With DFT (r2SCAN), we obtain for H_i–N_i in monoclinic hafnium oxide (space group P2_1/c) (charge +2, C1 symmetry, local vibrational mode: the highest of 4, mainly a stretch of N-H) (remark: the structure may be metastable in r2SCAN) a KE(defect H)/KE(mode) of 0.93 and a KE(defect N)/KE(mode) of 0.07.
Calculations on C on O's site next to Ca on Al's site in alpha-Al2O3 (space group R-3c) (charge +1, C1 symmetry, local vibrational mode: the 2nd highest of 2) with DFT (r2SCAN) yield a KE(defect C)/KE(mode) of 0.48, a mode kinetic energy fraction on O at 1.50 Å from the defect's C of 0.22, a mode kinetic energy fraction on O at 1.56 Å from the defect's C of 0.05, a mode kinetic energy fraction on Al at 1.92 Å from the defect's C of 0.05, a mode kinetic energy fraction on Al at 1.93 Å from the defect's C of 0.03 and an angle between the c axis and the displacement of the defect C atom of 50 °.
Calculations on Be_Si–O_i in 4H-silicon carbide (space group P6_3mc) (4H polytype, charge -2, Cs symmetry, local vibrational mode: the 2nd highest of 5, mostly of atoms other than the defect's O and Be) with DFT (r2SCAN) yield a mode KE fraction on one C (1.87 Å from defect Be) of 0.72, a squared amplitude of the normalized mass-weighted eigenvector on a Si atom close to the defect of 0.11 and a KE(defect Be)/KE(mode) of 0.03.
Calculations on the Be_Si defect in Si (silicon) (charge -1, C3v but nearly Td symmetry, local vibrational mode: the 2nd highest of 2, degenerate) with DFT (r2SCAN) (remark: less sure, as it changed much in a smaller cell) yield a KE(defect Be)/KE(mode) of 0.48, a fraction of the mode's kinetic energy on a Si atom 2.22 Å from the defect's Be atom (larger fraction of 2 such atoms) of 0.06, a lesser of the fractional contributions to the mode kinetic energy from the 2 Si neighbours 2.22 Å away from the Be of the defect of 0.05, a mode KE fraction on one Si (2.29 Å from defect Be) of 0.02 and an angle of the mode eigenvector to a ⟨110⟩ axis at the defect's beryllium atom of 1 °.